Calculated properties

At the r²SCAN with spin–orbit coupling level, holes in FeTiTe (space group F-43m) (remark: The undoped crystal's own electrons and holes change the coefficient by 10 μV/K or more up to 10¹⁸ per cm³ at 900 K, and the second set's often at heavier doping and lower temperature too. Those values hang on the gap, and on giving electrons and holes the same relaxation time. r2SCAN usually makes a gap too narrow) shows a Seebeck coefficient at 900 K (doping 1e+18 per cm³) of 734 μV/K, a Seebeck coefficient at 900 K (doping 1e+19 per cm³) of 651 μV/K, a Seebeck coefficient at 900 K (doping 1e+20 per cm³) of 454 μV/K and a Seebeck coefficient at 900 K (doping 1e+21 per cm³) of 261 μV/K.
According to HSE06 with spin–orbit coupling, free carriers (electrons) in MgZnTe₂ (space group R3m) has a Seebeck coefficient at 900 K (doping 1e+18 per cm³) of -401 μV/K, a Seebeck coefficient at 900 K (doping 1e+19 per cm³) of -214 μV/K and a Seebeck coefficient at 900 K (doping 1e+20 per cm³) of -90 μV/K.